Calculated properties

r2SCAN+rVV10 predicts that B4InMoNb3 (space group Immm) has a mean surface energy of the equilibrium shape of 1.92 J/m², a share of the equilibrium shape on its main form of face of 51 %, a flatness of the equilibrium shape of 2.37, an elongation of the equilibrium shape of 1.1, a sphericity of the equilibrium shape of 0.80 and a formation energy of a 5 nm particle of -0.433 eV per atom. r2SCAN meta-GGA gives Sb5SiTi10 (space group I422) (face: (0 0 1)) a mean surface energy of the equilibrium shape of 1.41 J/m², a share of the equilibrium shape on its main form of face of 29 %, a flatness of the equilibrium shape of 1.15, an elongation of the equilibrium shape of 1, a sphericity of the equilibrium shape of 0.98 and a formation energy of a 5 nm particle of -0.414 eV per atom. r2SCAN meta-GGA gives Ba3CaO12Ti4 (space group Im-3m) a mean surface energy of the equilibrium shape of 0.94 J/m², a share of the equilibrium shape on its main form of face of 83 %, a flatness of the equilibrium shape of 1, an elongation of the equilibrium shape of 1, a sphericity of the equilibrium shape of 0.96 and a formation energy of a 5 nm particle of -3.295 eV per atom. r2SCAN meta-GGA predicts that O6Sr4Ti (space group R-3c) has a mean surface energy of the equilibrium shape of 1.01 J/m², a share of the equilibrium shape on its main form of face of 42 %, a flatness of the equilibrium shape of 1, an elongation of the equilibrium shape of 1.37, a sphericity of the equilibrium shape of 0.94 and a formation energy of a 5 nm particle of -3.031 eV per atom. r2SCAN+rVV10 predicts that CsFeTe2 (space group I4/mcm) (remark: with most of the surface rearranged) has a mean surface energy of the equilibrium shape of 0.27 J/m², a share of the equilibrium shape on its main form of face of 49 %, a flatness of the equilibrium shape of 1, an elongation of the equilibrium shape of 1.24, a sphericity of the equilibrium shape of 0.91 and a formation energy of a 5 nm particle of -0.502 eV per atom. r2SCAN meta-GGA predicts that CaGe2O5 (space group C2/c) has a mean surface energy of the equilibrium shape of 0.61 J/m², a share of the equilibrium shape on its main form of face of 64 %, a flatness of the equilibrium shape of 2.87, an elongation of the equilibrium shape of 1.29, a sphericity of the equilibrium shape of 0.70 and a formation energy of a 5 nm particle of -2.129 eV per atom. r2SCAN+rVV10 gives BaCsF12K2LiMg3 (space group Cmcm) a mean surface energy of the equilibrium shape of 0.35 J/m², a share of the equilibrium shape on its main form of face of 62 %, a flatness of the equilibrium shape of 3.35, an elongation of the equilibrium shape of 1.01, a sphericity of the equilibrium shape of 0.69 and a formation energy of a 5 nm particle of -3.588 eV per atom. r2SCAN meta-GGA predicts that VF2 (space group Pnma) has a mean surface energy of the equilibrium shape of 0.73 J/m², a share of the equilibrium shape on its main form of face of 41 %, a flatness of the equilibrium shape of 1.37, an elongation of the equilibrium shape of 1.2, a sphericity of the equilibrium shape of 0.90 and a formation energy of a 5 nm particle of -2.911 eV per atom.